Computed values

At the B3LYP-D4/C-PCM with no outer waters level, [HfF$_3$(OH)(H$_2$O)$_2$]⁰(aq) (singlet state, octahedral geometry) shows a shortest Hf–F bond distance of 1.980 Å, a greatest distance from Hf to a bonded F atom of 2.008 Å, a bond length R(Hf–OH) of 1.994 Å and a Hf–OH₂ distance of 2.289 Å.